First-principles data

| Crystal | Space group | System | Method | E_vac − E_F [eV] |
|---|---|---|---|---|
| tetragonal InRh4Mg5(110) slab | P4/mmm | film thickness 4.4 Å | DFT-HSE06 | 3.92 |